Simulation summary

SnNiP2O8 (space group C2/m, No. 12) | PET-OMat-S (machine-learned potential) (remark: without LO-TO splitting) | highest-frequency Γ mode without LO–TO splitting 1170 1/cm
InGaNBi (space group P3m1, No. 156) | rev-vdW-DF2 | average DOS within approximately ±0.2 eV of the Fermi level 0.202 states/eV per atom | mean Fermi speed 9.490 10⁵ m/s